Calculated properties

KAgF$_5$(1 0 0) surface in C2/m, t$_{film}$ = 4.2 Å
functional: mBEEF
near-Fermi-level density of states (DOS, window half-width ≈ 0.2 eV): 0.070 states/eV per atom

CaMgSbI in R$\bar{3}$m
functional: HSE12+SOC
calculated VBM–CBM gap: 2.07 eV

1T-stannic selenide in P$\bar{3}$m1, point defect P$_\text{Se}$, 1-in-18 replacement
functional: rev-vdW-DF2
energy of substitution: 1.56 eV

MgTiCu$_4$ in F$\bar{4}$3m, neutral point defect v$_\text{Mg}$, 24 atoms/cell
functional: r2SCAN
average nearest-neighbor outward relaxation at the defect site: -0.067 Å
largest displacement magnitude among host-lattice atoms: 0.331 Å

Ir$_3$Co$_4$Pt(1 1 0) surface in P4mm, t$_{film}$ = 9.3 Å
functional: HSE06
calculated VBM–CBM gap: 0.00 eV

Ag$_3$Al in P$\bar{6}$m2
functional: EAM (force field)
mean atomic volume: 17.0 Å3/atom

LaNi$_4$Au in P$\bar{6}$m2, neutral point defect v$_\text{La}$, 36 atoms/cell
functional: PBEsol
average nearest-neighbor outward relaxation at the defect site: -0.011 Å
largest displacement magnitude among host-lattice atoms: 0.393 Å

Au$_3$Zn(11$\bar{2}$0) surface in P$\bar{6}$m2, t$_{film}$ = 7.3 Å
functional: r2SCAN
near-Fermi-level density of states (DOS, window half-width ≈ 0.2 eV): 0.306 states/eV per atom